formula	space group	theory	ΔE from this crystal to the lowest-energy alternative found by structure search [meV/atom]
orthorhombic Ta5Au intermetallic	Cmmm, orthorhombic	a search for other structures (r2SCAN, from learned potentials' guesses)	-30
TaVC	P3m1	a search for other structures (r2SCAN, from learned potentials' guesses)	-24